DD-r2SCAN + one-dimensional multiphonon theory with HSE06 coupling gives a rhodium interstitial defect in β-Si3N4 in P6_3/m, #176 (N↑ − N↓ equivalent to 0 μB at q = -1 and 1 μB at q = -2) (remark: one charge is never the lowest (negative U); such values missed their lab check badly, and real capture can be far faster) a direct MPE electron capture cross section at 300 K (initial charge -1) of 7e-18 cm².